DFT results

formula  theory  remark  result
single osmium adatom on a bare TiN(100) surface  rev-vdW-DF2  the same calculation in r2SCAN+rVV10 missed its lab check on barriers  hopping barrier along the easiest diffusion direction 0.730 eV
isolated Ag adatom on Cu(110) under 1.5% biaxial tensile strain  DFT (PBEsol)  not checked against measurements  hopping barrier along the easiest diffusion direction 0.287 eV; ΔE$_{hop}$, second easiest direction 1.075 eV; barrier for replacement of a surface-layer atom by the adatom (exchange process) 0.484 eV
a single Ag adatom on Rh(111) under 1.5% of biaxial compression  r2SCAN+rVV10  not checked against measurements; the slab's magnetism may be an artefact  hopping barrier along the easiest diffusion direction 0.080 eV